1. orthorhombic TaW₅Mo₂ (No. 55), V_W (q = 0) defect (site 3 of 3), supercell size: 32 atoms: DFT (PBEsol) near-Fermi-level density of states (DOS, window half-width ≈ 0.4 eV) 0.523 states/eV per atom
2. bcc gold, (311) facet, 3.4 Å thin film: HISS near-Fermi-level density of states (DOS, window half-width ≈ 0.2 eV) 0.308 states/eV per atom
3. Ti2CO (P4/mmm): r2SCAN meta-GGA bulk modulus K 255 GPa
4. beta-sodium borohydride (No. 137), (001) facet, 11.6 Å thin film: WC E_vac − E_VBM 6.83 eV
5. tetragonal TaSiC₂ (No. 115), Zr_Ta defect, 1 out of 8: DFT (PBEsol) energy of substitution -0.44 eV
6. trigonal RuCoAg₂ (No. 164): PBEsol+DMFT largest persistent d-electron local moment in the paramagnet 1.264 μ_B, instantaneous d-shell moment (maximum over sites) 1.813 μ_B
7. full-Heusler MnCo₂Ge, Au_Ge defect, 1 out of 8: r2SCAN+rVV10 energy of substitution 2.20 eV
8. monoclinic Sr₅Ca₂ (No. 12): rev-vdW-DF2 near-Fermi-level density of states (DOS, window half-width ≈ 0.2 eV) 1.269 states/eV per atom